crystal & space group & system & functional & result \\
\hline
V$_3$C$_2$N & Immm, orthorhombic & under biaxial strain of +1% in the (001) plane & r2SCAN meta-GGA & a-axis lattice constant 2.949 Å; b lattice parameter 4.161 Å; lattice parameter c 8.737 Å; crystal density 5.912 g/cm^3; average nearest-neighbor distance ⟨d$_{NN}$⟩ 2.048 Å; min. C–1NN distance 2.034 Å \\
MgGeS$_2$ & P6$_3$mc, hexagonal & - & r2SCAN+rVV10 & crystal density 2.958 g/cm^3; average nearest-neighbor distance ⟨d$_{NN}$⟩ 2.461 Å; a-axis lattice constant 3.834 Å; lattice parameter c 14.21 Å; average distance from the Ge site to its 3 nearest neighbors 2.552 Å \\